DFT results

Task: estimate the r2SCAN result for O on a lattice site adjacent to S on a lattice site (O_C–S_C) in diamond (carbon) (charge +1, Cs symmetry, atom: the defect's O, with 2 C as neighbours).
Answer: C–O–C bond angle 132 deg